Simulation summary

PBEsol+U predicts that triclinic O$_8$SnV$_3$ [#1] has a position of the strongest infrared absorption band of 501 cm⁻¹, an IR intensity of the most intense mode of 1955 km/mol, a total IR intensity of 17080 km/mol and a wavenumber of the highest-lying longitudinal polar phonon of 775 cm⁻¹. r²SCAN gives trigonal HfLaNbO$_6$ [#163] (at 300 K) a phonon thermal conductivity of 3.5 W/m·K, an isotope-pure lattice thermal conductivity (LTC) of 3.5 W/m·K, a lattice thermal conductivity at a grain size of 100 nm of 2.8 W/m·K, a phonon thermal diffusivity of 1.5 mm²/s, a ρc_v of 2.26 MJ/(m³ K) and a heat-capacity-weighted anharmonic phonon linewidth as a percentage of frequency of 2.9. r2SCAN and r2SCAN+rVV10 predicts that monoclinic Ge$_3$Se$_4$Sr [#6] has a high-frequency dielectric constant of 12.2, an ionic part of the relative permittivity of 13.8, an index of refraction (n) of 3.49, a linear birefringence of 0.662, a below-gap reflectance of 0.308 and an electronic polarizability volume of 37.1 Å³ per formula unit. r²SCAN predicts that orthorhombic GeKNaO$_3$ [#33] has an electron Fröhlich parameter α$_e$ of 3.09, an electron polaron binding energy E$_p$ of 142 meV, a polaron mass for electrons of 0.84 m0, a hole Fröhlich parameter α$_h$ of 13.9 and a ⟨ħω_LO⟩ of 44 meV.